OH-terminated m-HfO2(-111) (terminal OH: 2.3 nm⁻², bridging OH: 2.3 nm⁻²), O atom (in C9H17HfN2O3; bonded to O and C; one of 2 alike) of the adsorbed product of the step O-Hf(C5H5)(NMe2)2* + O3 → O-Hf(NMe2)2(C5H5O3)* (earlier: HfCp(NMe2)3 binds at O-H and loses NMe2 as HNMe2), 0.76 nm⁻² coverage
functional: PBEsol ΔSCF on r2SCAN+rVV10 geometries
remark: its lab check passed, but had no case like this; the product may have lower forms; less sure, as electrons probably drifted into a level that the hole pulls down
BE(O 1s) relative to E_vac of the surface prior to adsorption (single-line experimental calibration): 538.45 eV
O 1s relative binding energy (substrate line set to zero): 3.10 eV

missing O atom near the interface of amorphous HfO2 with amorphous SiO2, within non-crystalline HfO2, 1.2 Å from interface no. 1
functional: HISS
remark: one site in one model; a nearby site is lower; a lower state of another sort isn't counted; a lower structure may be missing; the same calculation in HSE06 missed its lab check
(+2/0) charge transition level above the VBM of amorphous HfO2: 4.39 eV

Si(001)–SiO2 interface model 2, Si atom (bonded to 1 H at 1.63 Å, 1 O at 1.64 Å and 2 Si at 2.35 Å; bonded to the added H; 2.8 Å into the Si from the interface) at a regular Si-Si bond with added H (charge +1; 1.9 Å into the Si from the interface) in a stack
functional: PBEsol ΔSCF on HSE06 geometries
remark: atoms' shifts narrowly missed their lab check; one small model of the interface; the frozen core made Si's shifts 12% too large in test molecules
Si 2p CLS vs. the same atom with the defect absent: 0.94 eV
ΔE_B^initial(Si 2p) vs. the same atom without the defect: 0.97 eV
core-hole screening contribution to the Si 2p shift with respect to the same atom in the absence of the defect: -0.03 eV

antipolar Pbca phase of Hf0.5Zr0.5O2 with 25% Ge substitution on the cation sublattice, zero stress, one Hf12Zr12Ge8O64 special quasirandom structure (SQS)
functional: r2SCAN+rVV10
remark: not checked against measurements; the monoclinic phase is strongly distorted
relative energy (monoclinic phase = 0): 128.4 meV per formula unit

lanthanum- and scandium-doped Pca2_1 Hf0.5Zr0.5O2 with the two dopants on 3.12% and 3.12% of the cation sites respectively and 1.56% of the O sites vacant for charge compensation, zero stress, one Hf15Zr15LaScO63 special quasirandom structure (SQS)
functional: r2SCAN+rVV10
mean q_B(La): 2.12 e
mean q_B(Hf): 2.73 e
mean q_B(Zr): 2.69 e
mean q_B(Sc): 2.14 e
mean q_B(O): -1.36 e

exit-channel complex of the gas-phase MoO2Cl2 + Al(C2H5)3 → MoO2(C2H5)Cl + Al(C2H5)2Cl ligand exchange, multiplicity: singlet
functional: ωB97M-V//ωB97X-D3(BJ)
remark: not checked against measurements
enthalpy minus the summed enthalpies of the isolated reactants, all at 298 K: -175.3 kJ/mol

non-crystalline SiO2 with 4.1 surface OH groups per square nanometer, reaction O-H* + Mo(NtBu)2(NMe2)2 → O-Mo(NtBu)2(NMe2)* + HNMe2 (Mo(NtBu)2(NMe2)2 = bis(tert-butylimido)bis(dimethylamido)molybdenum) at a full inhibitor layer of bis(dimethylamino)dimethylsilane (bound by SiMe2(NMe2)2 + H* → SiC4H12N* + C2H7N; 2.1 per nm²), less one molecule per cell,, 1.45 nm² supercell
functional: optB88-vdW//r2SCAN+rVV10
remark: not checked against measurements; from a constrained structure, not a true saddle; one patch of a glass that a learned potential made; the reference layer relaxed to a lower form; the slab has a lower form
apparent activation energy relative to the separated reactants: -0.86 eV
energy barrier with respect to the adsorbed state: 0.41 eV

atomic Cl adsorbed on GaN(0001), with three Cl for every four top Ga atoms, coverage 0.95 per nm², reacted: on 1 Ga, Cl came loose from the slab, and in the surface 4 Ga-Cl bonds opened and 1 Ga-Cl bond formed
functional: rev-vdW-DF2//r2SCAN+rVV10
remark: not checked against measurements; the slab has an unscreened polarization field; other products may be lower
ΔE_ads, reactive, from the gas phase (exothermic < 0): -1.24 eV

beta-Si3N4 (0001) surface bearing 6.0 NH2 and 6.0 NH per nm², etch step (*N)2SiF2 + H(g) → (*N)SiHF2 + *N• (H• breaking the Si-N back bond, from the Si side; once the site has reacted with 1 HF; the site also has a dative bond to *NH2), 1.50 nm² surface cell
functional: RPBE//r2SCAN+rVV10
remark: r2SCAN+rVV10 missed its lab check on barriers; a lower path may exist; semilocal DFT tends to lower or remove radicals' barriers
reaction barrier with respect to the adsorbed reactant: 0.16 eV
E_TS relative to the separated reactants: 0.26 eV
reverse barrier: 0.12 eV
overall activation energy, taken as the largest climb from any state to a later one: 0.26 eV

CCl4/Cu(111), clean surface, not dissociated, surface concentration 1.14E14 cm-2
functional: r2SCAN+rVV10
remark: at best metastable, as a reacted form is lower in r2SCAN+rVV10
net atoms-in-molecules (Bader) charge on the adsorbate: -0.10 e
adsorption-induced work function change: -0.78 eV

MoCl5 on Si-terminated Mo3Si(110)
functional: rev-vdW-DF2
shortest Mo–Si bond length between adsorbate and surface: 2.77 angstrom
nearest-neighbour distance from adsorbate Mo to surface Mo: 2.80 angstrom
shortest Cl–Mo bond length between adsorbate and surface: 2.54 angstrom
shortest Cl–Si bond length between adsorbate and surface: 2.24 angstrom
longest molybdenum-chlorine bond length in the adsorbate: 2.52 angstrom

the gas-phase dissociative electron attachment e⁻ + HfCpF3 → HfF3⁻ + Cp
functional: ωB97M-V//ωB97X-D3(BJ)
remark: not checked against measurements
thermodynamic threshold (T = 0 K): 3.19 eV